LaGaWO6 in P63/m by DFT-r2SCAN → formation enthalpy -2.55 eV per atom
Zn3GeO5 in R-3m by DFT-r2SCAN → D_calc 6.27 g/cm^3, energy relative to competing phases 52 meV/atom, energy of cohesion 4.18 eV per atom
YSbO3 in Pnma by DFT-HSE06 → theoretical bandgap energy 3.46 eV
KSbSeS in #11 by vdW-DF3-opt2 → total magnetic moment per atom 0.00 μ_B/atom
Gd2MoO5 in P42/m by DFT-r2SCAN → D_calc 7.39 g/cm^3, energy relative to competing phases 71 meV/atom, energy of cohesion 6.60 eV per atom
FeYSr3N4 in #11 by PET-OMat, harmonic, on a structure that the potential relaxed and DFT didn't → MLIP-predicted lowest ω_opt(Γ) (< 0 if imaginary) -95 cm^-1, ω_max(Γ) (MLIP, no LO-TO splitting) 710 cm^-1, lowest cell-doubling zone-boundary phonon frequency (MLIP, imaginary modes shown as negative) -95 cm^-1, MLIP minimum phonon frequency ω_min (negative if imaginary, otherwise 0) -95 cm^-1, phonon ω_max (MLIP) 710 cm^-1
MoCoF7 in #4 by r2SCAN+U+rVV10 → volume per atom 12.4 Å³/atom
MnCo2Sn3 in Cmmm by the RPA on the volume (on r2SCAN's orbitals) → RPA equilibrium volume 17.56 Å³/atom